[r2SCAN + T-matrix and Boltzmann transport] 4H-carborundum, Ba at the Si position (Ba_Si), 4H polytype, quasi-cubic (k) Si site, charge -2, no free-carrier scattering, 1e20 defects/cm³ (remark: this method missed its lab check on dopants that give free carriers): average defect scattering rate of 2 THz phonons from mass contrast alone = 1.5 ns⁻¹, average defect scattering rate of 3 THz phonons from mass contrast alone = 13 ns⁻¹, average defect scattering rate of 4 THz phonons from mass contrast alone = 110 ns⁻¹, average defect scattering rate of 6 THz phonons from mass contrast alone = 240 ns⁻¹, average defect scattering rate of 8 THz phonons from mass contrast alone = 71 ns⁻¹, average defect scattering rate of 12 THz phonons from mass contrast alone = 65 ns⁻¹
[PBEsol (partly with r2SCAN force constants) + T-matrix and Boltzmann transport] beta-gallia, N at the O position (N_O), threefold (two tetrahedral Ga neighbors) O site, neutral, 1 unpaired electron, 1e20 defects/cm³ (remark: the same calculation in r2SCAN missed its lab check; leaves out scattering by the defect's spin or reorientation): average defect scattering rate of 1.5 THz phonons from mass contrast alone = 0.00033 ns⁻¹, average defect scattering rate of 2 THz phonons from mass contrast alone = 0.0012 ns⁻¹, average defect scattering rate of 3 THz phonons from mass contrast alone = 0.0074 ns⁻¹, average defect scattering rate of 4 THz phonons from mass contrast alone = 0.021 ns⁻¹, average defect scattering rate of 6 THz phonons from mass contrast alone = 1.5 ns⁻¹